Task: estimate the GGA-PBEsol result for hexagonal Zn3Ag in P63/mmc, hexagonal.
Answer: ρ(300 K) 4.9 μΩ-cm

Q: What does GGA-PBEsol give for hexagonal Rh3W in P63/mmc, hexagonal?
A: The ρ(300 K) is 19.0 μΩ-cm.

Q: What does GGA-PBEsol give for D019 MoRh3 in P63/mmc?
A: The ρ(300 K) is 17.7 μΩ-cm.